First-principles data

1. W (Im-3m), randomly placed Zr atoms on W sites, 12.0 per 100 lattice sites, atoms at rest, averaged over directions: PBEsol + Kubo-Greenwood (remark: spin-orbit coupling, which is left out, would probably raise it) electrical resistivity in the T → 0 limit 16.3 μΩ-cm, residual resistivity per unit defect concentration 1.4 μΩ cm per % of sites
2. Ta (Im-3m), randomly placed Re atoms on Ta sites, 3.0 per 100 lattice sites, atoms at rest, averaged over directions: PBEsol + Kubo-Greenwood electrical resistivity in the T → 0 limit 3.6 μΩ-cm, residual resistivity per unit defect concentration 1.2 μΩ cm per % of sites